Relaxed structures from a DFT study of interstitial H at the Te core of the 30° Shockley partial in ZnTe (F-43m)

They can include metastable forms and reference structures, such as a clean host or a free molecule. Learned potentials proposed many of the starting structures, and made any amorphous part.

The defect in the dipole's cell (HTe288Zn288, net moment 1 μB), relaxed in r2SCAN:
577
Lattice="23.1802 -21.2111 1.0321 21.8721 21.2111 -1.1864 0 0 17.2967" pbc="T T T"
Te 11.896 10.178 -0.561
Zn 29.391 11.062 -0.528
Te 29.388 13.682 -0.492
Te 16.936 6.585 -0.391
Zn 26.928 7.524 -0.408
Te 19.418 10.129 -0.379
Te 26.909 10.157 -0.43
Zn 14.404 11.018 -0.449
Zn 21.911 11.018 -0.374
Te 14.424 13.685 -0.442
Te 21.925 13.667 -0.352
Zn 16.937 14.546 -0.365
Zn 24.422 14.565 -0.383
Zn 17.029 3.919 -0.261
Zn 24.52 3.978 -0.256
Te 24.456 6.618 -0.344
Zn 19.421 7.473 -0.346
Te 24.464 17.207 -0.31
Zn 19.51 18.097 -0.265
Te 22.055 3.08 -0.226
Zn 22.226 0.439 -0.059
Zn 29.669 0.506 -0.063
Te 19.761 -0.454 -0.04
Te 27.24 -0.454 -0.046
Zn 14.74 0.344 -0.002
Te 24.94 -3.977 0.127
Zn 19.898 -3.095 0.113
Te 17.424 -3.985 0.171
Zn 27.432 -3.107 0.157
Te 15.01 -7.517 0.348
Te 30.061 -7.495 0.289
Te 32.581 -3.908 0.283
Zn 12.457 -3.109 0.34
Zn 32.566 -6.605 0.377
Zn 10.013 -6.653 0.58
Te 9.992 -4.047 0.641
Zn 35.121 -3.136 0.65
Te 40.171 -4.007 0.742
Zn 5.093 -3.091 0.816
Te 42.826 -0.457 0.902
Te 35.36 -0.446 0.943
Te 5.191 -0.449 0.956
Zn 2.742 0.466 1.034
Zn 40.366 0.455 0.955
Te 40.551 3.098 1.174
Zn 5.538 3.926 1.168
Zn 35.691 4.101 1.328
Te 35.68 6.71 1.4
Zn 8.115 7.451 1.475
Zn 33.169 0.734 1.551
Te 33.181 3.292 1.6
Te 13.165 6.56 1.642
Zn 30.656 7.584 1.61
Te 30.654 10.2 1.619
Te 10.805 2.936 1.706
Te 28.196 6.649 1.75
Te 15.657 10.122 1.721
Zn 25.656 11.039 1.74
Zn 28.154 14.575 1.687
Zn 13.272 3.869 1.816
Zn 28.228 4.02 1.829
Te 20.706 6.608 1.827
Zn 15.649 7.451 1.753
Zn 23.189 7.499 1.816
Te 23.168 10.143 1.787
Zn 18.155 11.002 1.777
Te 18.178 13.661 1.796
Te 25.661 13.677 1.768
Zn 20.682 14.549 1.815
Te 18.323 3.071 1.931
Te 25.786 3.086 1.917
Zn 20.793 3.96 1.932
Te 20.733 17.2 1.887
Zn 23.241 18.108 1.865
Te 23.502 -0.453 2.118
Te 30.968 -0.437 2.126
Zn 11.227 0.296 2.067
Zn 18.49 0.429 2.108
Zn 25.964 0.449 2.095
Te 16.037 -0.491 2.177
Te 26.151 -18.105 2.274
Zn 21.188 -17.208 2.304
Te 21.173 -3.977 2.284
Te 28.734 -3.97 2.345
Zn 16.171 -3.119 2.345
Zn 23.656 -3.098 2.272
Te 21.258 -14.563 2.383
Te 28.768 -14.602 2.387
Zn 23.771 -13.684 2.361
Te 23.782 -11.03 2.392
Zn 26.291 -10.161 2.412
Zn 18.789 -10.137 2.427
Te 18.754 -7.501 2.409
Te 26.273 -7.5 2.383
Zn 21.243 -6.62 2.364
Zn 28.779 -6.642 2.436
Zn 31.24 -3.117 2.394
Zn 16.313 -13.645 2.47
Te 31.309 -11.072 2.505
Te 16.294 -11.019 2.506
Zn 13.756 -6.652 2.524
Te 13.711 -4.034 2.477
Zn 33.81 -10.181 2.616
Te 33.823 -7.495 2.566
Zn 11.283 -10.152 2.672
Te 11.269 -7.536 2.715
Zn 36.344 -6.666 2.747
Te 36.395 -3.99 2.815
Zn 8.799 -3.108 2.844
Zn 38.932 -3.126 2.908
Te 6.304 -4.007 2.952
Te 8.864 -0.484 3.04
Te 39.093 -0.462 3.101
Zn 6.441 0.5 3.109
Zn 36.665 0.509 3.128
Zn 44.08 0.457 3.079
Te 1.487 -0.451 3.182
Zn 39.354 4.019 3.348
Te 6.777 3.121 3.41
Te 36.848 3.129 3.463
Zn 34.431 7.579 3.585
Zn 9.356 3.932 3.662
Te 9.368 6.593 3.663
Zn 31.886 4.131 3.782
Te 31.928 6.733 3.756
Zn 11.901 7.426 3.784
Te 11.886 10.117 3.758
Zn 29.393 11.067 3.796
Te 29.393 13.689 3.834
Te 16.941 6.6 3.941
Zn 26.93 7.526 3.916
Te 19.416 10.133 3.946
Te 26.912 10.159 3.894
Zn 14.39 10.99 3.871
Te 14.416 13.662 3.881
Zn 24.422 14.567 3.94
Te 14.569 3.048 4.038
Te 29.49 3.125 3.998
Te 24.458 6.619 3.98
Zn 19.432 7.48 3.98
Zn 21.911 11.021 3.95
Te 21.924 13.669 3.971
Zn 16.928 14.533 3.958
Te 24.462 17.209 4.011
Te 22.064 3.079 4.11
Zn 17.041 3.95 4.075
Zn 24.527 3.98 4.074
Zn 19.505 18.092 4.059
Te 19.769 -0.456 4.285
Te 27.238 -0.453 4.279
Zn 14.82 0.427 4.342
Zn 22.234 0.438 4.266
Zn 29.668 0.507 4.261
Zn 24.928 -17.216 4.438
Zn 19.907 -3.096 4.44
Te 12.381 -0.513 4.375
Te 22.404 -18.107 4.456
Te 25.007 -14.564 4.521
Zn 27.536 -13.708 4.544
Te 22.504 -7.499 4.53
Zn 25.001 -6.628 4.533
Te 17.436 -3.994 4.508
Te 24.938 -3.974 4.451
Zn 27.43 -3.105 4.479
Te 17.525 -14.557 4.618
Zn 20.028 -13.669 4.552
Te 20.03 -11.026 4.585
Te 27.545 -11.041 4.578
Zn 22.53 -10.147 4.552
Te 30.06 -7.502 4.614
Zn 17.498 -6.627 4.578
Te 32.581 -3.91 4.607
Zn 12.463 -3.128 4.64
Zn 30.062 -10.185 4.656
Zn 15.043 -10.147 4.682
Te 15.015 -7.523 4.676
Zn 32.563 -6.607 4.702
Te 12.543 -11.015 4.816
Zn 10.022 -6.659 4.899
Te 10.007 -4.046 4.968
Zn 35.121 -3.138 4.974
Te 40.165 -4.017 5.066
Zn 5.092 -3.09 5.131
Te 42.818 -0.461 5.226
Te 5.203 -0.444 5.261
Te 35.362 -0.447 5.268
Zn 40.361 0.455 5.28
Zn 10.058 0.34 5.371
Zn 2.749 0.463 5.351
Te 40.547 3.098 5.495
Zn 5.542 3.965 5.59
Zn 35.692 4.101 5.652
Te 35.682 6.709 5.724
Te 10.595 2.973 5.822
Zn 8.123 7.443 5.833
Zn 33.171 0.734 5.875
Te 33.183 3.291 5.925
Zn 30.657 7.586 5.934
Te 30.655 10.202 5.942
Te 13.132 6.521 5.993
Te 15.641 10.102 6.046
Zn 28.145 14.57 6.013
Zn 13.152 3.821 6.119
Te 28.197 6.65 6.074
Zn 15.632 7.427 6.088
Zn 23.19 7.497 6.14
Te 23.166 10.14 6.11
Zn 18.143 10.99 6.103
Zn 25.653 11.035 6.064
Te 18.172 13.652 6.121
Te 25.655 13.671 6.091
Zn 20.676 14.544 6.139
Te 25.787 3.086 6.247
Zn 28.229 4.021 6.155
Te 20.707 6.609 6.152
Te 20.73 17.196 6.211
Zn 23.239 18.105 6.187
Te 18.314 3.073 6.26
Zn 20.787 3.963 6.259
Te 23.501 -0.452 6.448
Te 30.969 -0.436 6.449
Zn 18.514 0.432 6.438
Zn 25.964 0.448 6.422
Te 16.063 -0.468 6.511
Te 26.166 -18.102 6.594
Zn 21.181 -17.207 6.623
Te 21.174 -3.975 6.614
Zn 23.658 -3.097 6.599
Te 21.255 -14.562 6.704
Te 28.766 -14.584 6.723
Zn 23.766 -13.679 6.682
Te 23.779 -11.027 6.713
Zn 26.287 -10.159 6.73
Te 18.754 -7.498 6.742
Te 26.272 -7.499 6.703
Zn 21.244 -6.619 6.69
Te 28.733 -3.968 6.666
Zn 16.163 -3.106 6.661
Zn 31.239 -3.114 6.716
Zn 16.314 -13.645 6.795
Te 31.307 -11.081 6.838
Te 16.296 -11.02 6.832
Zn 18.79 -10.135 6.755
Zn 13.758 -6.637 6.843
Zn 28.776 -6.638 6.755
Te 13.707 -4.02 6.803
Zn 33.811 -10.199 6.932
Te 33.823 -7.509 6.884
Zn 11.284 -10.146 6.997
Te 11.272 -7.529 7.041
Zn 36.342 -6.673 7.068
Te 36.394 -3.997 7.138
Zn 8.769 -3.097 7.138
Zn 38.931 -3.13 7.232
Te 6.285 -4.017 7.274
Te 39.093 -0.465 7.426
Zn 6.47 0.412 7.447
Zn 44.078 0.455 7.398
Te 1.487 -0.451 7.497
Te 8.872 -0.533 7.476
Zn 36.666 0.508 7.453
Zn 39.354 4.018 7.673
Te 6.76 3.061 7.769
Te 36.848 3.128 7.787
Zn 34.432 7.58 7.908
Zn 9.358 3.786 7.992
Te 9.363 6.508 8.005
Zn 31.889 4.132 8.106
Te 31.929 6.734 8.08
Zn 11.865 7.421 8.128
Te 11.877 10.112 8.081
Zn 29.392 11.065 8.119
Zn 26.93 7.525 8.24
Te 26.911 10.158 8.218
Zn 14.384 10.985 8.197
Te 14.414 13.659 8.204
Te 29.391 13.686 8.156
Te 14.485 3.025 8.347
Te 29.493 3.125 8.322
Te 16.93 6.587 8.267
Te 24.458 6.618 8.304
Zn 19.422 7.472 8.303
Te 19.41 10.126 8.269
Zn 21.906 11.016 8.273
Te 21.92 13.665 8.295
Zn 16.926 14.532 8.282
Zn 24.418 14.562 8.263
Te 24.456 17.205 8.336
Te 22.053 3.08 8.438
Zn 16.967 3.927 8.381
Zn 24.519 3.979 8.4
Zn 19.505 18.092 8.383
Te 12.328 -0.558 8.55
Te 27.241 -0.454 8.604
Te 19.766 -0.45 8.625
Zn 22.231 0.44 8.596
Zn 29.67 0.507 8.586
Zn 24.916 -17.212 8.75
Zn 14.732 0.369 8.658
Te 22.397 -18.108 8.772
Te 24.998 -14.56 8.842
Te 17.426 -3.973 8.836
Te 24.941 -3.977 8.775
Zn 19.902 -3.091 8.767
Zn 27.433 -3.107 8.805
Te 17.526 -14.558 8.943
Zn 20.03 -13.67 8.877
Zn 27.519 -13.69 8.876
Te 20.032 -11.028 8.909
Te 27.539 -11.028 8.9
Zn 22.533 -10.148 8.878
Te 22.506 -7.5 8.855
Te 30.057 -7.491 8.934
Zn 17.493 -6.61 8.906
Zn 25.004 -6.631 8.858
Te 32.581 -3.908 8.927
Zn 30.054 -10.168 8.975
Zn 15.044 -10.143 9.005
Te 15.014 -7.519 8.998
Zn 32.564 -6.605 9.017
Zn 12.47 -3.097 9.001
Te 12.545 -11.014 9.139
Zn 10.017 -6.648 9.225
Te 10.001 -4.043 9.278
Zn 35.122 -3.138 9.296
Te 40.166 -4.018 9.39
Zn 5.084 -3.096 9.46
Te 42.826 -0.461 9.552
Te 5.172 -0.45 9.596
Te 35.362 -0.447 9.592
Zn 40.366 0.454 9.603
Zn 2.725 0.463 9.677
Te 40.548 3.097 9.818
Zn 5.486 3.975 9.902
Zn 35.693 4.102 9.977
Te 35.681 6.71 10.049
Zn 8.107 7.468 10.124
Zn 33.171 0.734 10.199
Te 10.687 2.986 10.21
Te 33.184 3.292 10.25
Te 13.153 6.573 10.312
Zn 30.657 7.585 10.258
Te 30.654 10.2 10.266
Zn 28.15 14.572 10.334
Te 28.197 6.649 10.398
Zn 15.649 7.457 10.415
Te 15.65 10.124 10.372
Te 23.166 10.14 10.433
Zn 18.152 11.001 10.428
Zn 25.654 11.037 10.387
Te 18.176 13.66 10.445
Te 25.658 13.674 10.414
Zn 13.188 3.89 10.499
Zn 28.23 4.02 10.478
Te 20.705 6.607 10.473
Zn 23.188 7.495 10.462
Zn 20.68 14.548 10.463
Te 20.732 17.2 10.536
Zn 23.24 18.107 10.514
Te 18.265 3.08 10.578
Te 25.789 3.085 10.567
Zn 20.75 3.959 10.578
Zn 11.171 0.34 10.661
Zn 25.966 0.448 10.746
Te 23.505 -0.454 10.771
Te 16.017 -0.441 10.85
Te 30.97 -0.438 10.774
Zn 18.478 0.441 10.764
Te 26.129 -18.102 10.91
Zn 21.183 -17.208 10.946
Te 21.176 -3.977 10.935
Zn 23.659 -3.099 10.922
Te 21.256 -14.564 11.029
Te 28.752 -14.574 11.038
Zn 23.767 -13.68 11.013
Te 23.781 -11.028 11.04
Te 26.274 -7.5 11.031
Zn 21.245 -6.621 11.014
Te 28.735 -3.97 10.993
Zn 16.16 -3.078 10.998
Zn 31.241 -3.117 11.04
Zn 16.314 -13.645 11.119
Te 31.301 -11.063 11.147
Zn 26.29 -10.16 11.063
Zn 18.79 -10.138 11.077
Te 18.756 -7.501 11.059
Zn 28.779 -6.641 11.084
Te 13.719 -4.037 11.127
Te 16.295 -11.02 11.156
Zn 33.803 -10.175 11.245
Te 33.821 -7.492 11.202
Zn 13.76 -6.653 11.172
Zn 11.284 -10.151 11.32
Te 11.272 -7.536 11.36
Zn 36.344 -6.668 11.39
Te 36.395 -3.992 11.461
Zn 8.793 -3.127 11.475
Te 6.295 -4.012 11.596
Zn 38.933 -3.127 11.556
Te 8.831 -0.504 11.637
Te 39.095 -0.463 11.749
Zn 44.083 0.454 11.729
Te 1.493 -0.452 11.835
Zn 6.416 0.495 11.758
Zn 36.667 0.508 11.776
Zn 39.357 4.018 11.997
Te 6.704 3.115 12.069
Te 36.85 3.129 12.111
Zn 9.272 3.926 12.229
Zn 34.431 7.58 12.233
Te 9.358 6.596 12.297
Zn 31.888 4.131 12.431
Te 31.928 6.733 12.404
Zn 11.874 7.491 12.424
Te 11.874 10.166 12.395
Zn 29.391 11.065 12.442
Te 26.91 10.157 12.541
Zn 14.391 11.004 12.523
Te 14.418 13.675 12.529
Te 29.39 13.686 12.48
Te 29.493 3.124 12.646
Te 16.947 6.599 12.584
Te 24.456 6.618 12.628
Zn 19.434 7.479 12.626
Zn 26.928 7.525 12.564
Te 19.419 10.134 12.593
Zn 21.912 11.021 12.597
Te 21.926 13.67 12.618
Zn 16.932 14.54 12.607
Zn 24.423 14.568 12.587
Te 22.052 3.078 12.744
Zn 16.92 3.932 12.713
Zn 24.517 3.978 12.716
Te 24.465 17.21 12.659
Zn 19.508 18.095 12.709
Te 14.415 3.136 12.789
Te 19.763 -0.453 12.934
Te 27.241 -0.454 12.929
Zn 22.227 0.438 12.914
Zn 29.671 0.506 12.91
Te 12.344 -0.512 12.988
Zn 14.75 0.52 12.993
Te 22.393 -18.109 13.099
Zn 24.91 -17.213 13.086
Te 17.433 -3.989 13.148
Te 24.941 -3.976 13.1
Zn 19.904 -3.093 13.088
Zn 27.433 -3.106 13.129
Te 25.001 -14.562 13.17
Zn 20.03 -13.671 13.202
Zn 27.529 -13.703 13.217
Te 20.032 -11.028 13.233
Te 27.545 -11.036 13.23
Zn 22.533 -10.15 13.204
Te 22.506 -7.501 13.18
Zn 17.496 -6.623 13.223
Zn 25.003 -6.63 13.184
Te 17.527 -14.558 13.267
Zn 30.063 -10.184 13.311
Zn 15.043 -10.148 13.331
Te 15.015 -7.524 13.326
Te 30.061 -7.501 13.262
Zn 32.564 -6.606 13.345
Te 32.581 -3.909 13.253
Zn 12.456 -3.116 13.272
Te 12.543 -11.014 13.465
Zn 10.021 -6.663 13.543
Te 10.004 -4.052 13.604
Zn 35.122 -3.137 13.62
Te 40.168 -4.011 13.714
Zn 5.095 -3.088 13.781
Te 42.824 -0.459 13.878
Te 5.223 -0.448 13.932
Te 35.362 -0.446 13.915
Zn 9.99 0.304 13.949
Zn 40.365 0.455 13.928
Zn 2.763 0.46 14.007
Te 40.549 3.098 14.145
Te 10.469 2.887 14.302
Zn 5.505 3.922 14.317
Zn 35.693 4.101 14.301
Te 35.682 6.709 14.373
Zn 33.171 0.734 14.523
Zn 8.116 7.431 14.468
Te 33.184 3.292 14.574
Te 13.164 6.674 14.588
Zn 30.655 7.585 14.582
Te 30.653 10.201 14.59
Te 28.195 6.649 14.722
Zn 15.668 7.481 14.718
Te 15.666 10.147 14.695
Zn 25.652 11.033 14.712
Te 25.652 13.669 14.739
Zn 28.143 14.562 14.66
Zn 28.226 4.02 14.801
Te 20.706 6.607 14.799
Zn 23.188 7.496 14.788
Te 23.165 10.139 14.758
Zn 18.164 11.014 14.751
Te 18.184 13.671 14.769
Zn 20.688 14.554 14.787
Zn 23.247 18.109 14.839
Te 18.3 3.074 14.874
Te 25.785 3.086 14.888
Zn 20.773 3.959 14.89
Te 20.738 17.204 14.86
Te 16.034 -0.471 15.128
Te 23.5 -0.453 15.093
Te 30.971 -0.437 15.099
Zn 18.486 0.436 15.079
Zn 25.962 0.448 15.069
Zn 12.913 4.005 15.067
Te 26.13 -18.108 15.235
Zn 23.657 -3.098 15.246
Zn 21.185 -17.208 15.276
Zn 23.769 -13.683 15.339
Zn 21.244 -6.621 15.338
Te 21.174 -3.977 15.259
Te 28.736 -3.969 15.316
Zn 16.153 -3.104 15.296
Te 21.256 -14.564 15.355
Te 28.761 -14.602 15.373
Zn 16.315 -13.646 15.444
Te 23.782 -11.03 15.365
Zn 26.29 -10.16 15.385
Zn 18.791 -10.138 15.401
Te 18.755 -7.501 15.384
Te 26.274 -7.5 15.355
Zn 28.78 -6.64 15.406
Te 13.696 -4.02 15.441
Zn 31.242 -3.117 15.365
Te 31.31 -11.083 15.487
Te 16.296 -11.021 15.481
Te 33.822 -7.491 15.532
Zn 13.753 -6.636 15.489
Zn 33.806 -10.177 15.585
Zn 11.282 -10.145 15.645
Te 11.267 -7.529 15.69
Zn 36.344 -6.663 15.717
Te 36.395 -3.988 15.786
Zn 8.768 -3.128 15.784
Te 6.281 -4.027 15.923
Zn 38.933 -3.125 15.88
Zn 44.088 0.456 16.049
Te 8.858 -0.566 16.082
Te 39.094 -0.461 16.074
Zn 6.454 0.519 16.127
Zn 36.665 0.509 16.101
Te 1.497 -0.451 16.153
Zn 39.357 4.017 16.323
Te 6.838 3.09 16.378
Te 36.85 3.129 16.436
H 12.03 4.55 16.477
Zn 10.432 4.09 16.64
Te 9.402 6.571 16.645
Zn 34.431 7.58 16.556
Te 31.927 6.734 16.728
Zn 11.889 7.503 16.739
Zn 31.886 4.132 16.754
Te 14.593 2.971 17.018
Te 29.491 3.124 16.969
Te 12.298 -0.564 17.201
Te 22.4 -18.108 17.428
Zn 24.924 -17.222 17.413
Te 25.007 -14.566 17.494
Zn 20.031 -13.672 17.526
Zn 27.535 -13.697 17.527
Zn 22.533 -10.15 17.527
Te 22.506 -7.501 17.503
Zn 17.493 -6.619 17.547
Zn 25.004 -6.631 17.507
Te 17.527 -14.559 17.592
Te 20.032 -11.029 17.557
Te 27.544 -11.032 17.552
Zn 30.06 -10.174 17.627
Zn 15.041 -10.142 17.653
Te 12.543 -11.014 17.787
